With r2SCAN-L, we obtain for RbKAuSb [Ama2] a hole mass (harmonic mean over directions) of 1.292 m_e.
With r2SCAN, we obtain for MgAs2O6 [P-31m] (remark: doubtful) a hole mass (harmonic mean over directions) of 3.153 m_e.
With r2SCAN, we obtain for MgCdHgS3 [Imm2] a hole mass (harmonic mean over directions) of 0.414 m_e.
Calculations on MgCd3SeTe3 [Pm] with LDA yield a hole mass (harmonic mean over directions) of 0.160 m_e.
With r2SCAN+D3(BJ), we obtain for Ca2Hf3O8 [C2/m] (remark: doubtful) a hole mass (harmonic mean over directions) of 1.950 m_e.
With PBEsol, we obtain for YHfTaO6 [P4_2nm] a hole mass (harmonic mean over directions) of 2.375 m_e, a shear modulus (Hill average) of 88.94 GPa, a Young's modulus (Hill average) of 232.9 GPa, an elastic constant C11 of 254.1 GPa and an elastic constant C12 of 181.6 GPa.
With r2SCAN, we obtain for KAlSe2 [I4/mcm] (remark: doubtful) a hole mass (harmonic mean over directions) of 1.208 m_e.
Calculations on AgF2H [P63/mmc] with r2SCAN (remark: doubtful) yield a hole mass (harmonic mean over directions) of 5.910 m_e.
With r2SCAN+SOC, we obtain for Rb4PdPtH4 [Cmmm] a hole mass (harmonic mean over directions) of 0.725 m_e.
Calculations on Mg2Zn2STe2Se [Pm] with TASK yield a hole mass (harmonic mean over directions) of 0.530 m_e.
Calculations on NaAgSe [P6_3/mmc] with r2SCAN (remark: doubtful: the gap is so narrow that the bands may be inverted) yield a hole mass (harmonic mean over directions) of 0.082 m_e.
Calculations on Be2CdSe3 [Cc] with PBEsol yield a hole mass (harmonic mean over directions) of 0.403 m_e, a shear modulus (Hill average) of 34.49 GPa, a Young's modulus (Hill average) of 88.44 GPa, a highest zone-centre vibration of the computed cell of 516.9 cm⁻¹, a Poisson's ratio (Hill average) of 0.282 and a longitudinal speed of sound in a polycrystal of 4.727 km/s.